{"compound": "B4 ZnO", "system": "N-Na pair (N_O–Na_Zn), q = -1, C3v", "method": "RPBE at r2SCAN's lattice", "average N–Zn bond length over 3 bonds to the defect N [Å]": 1.911}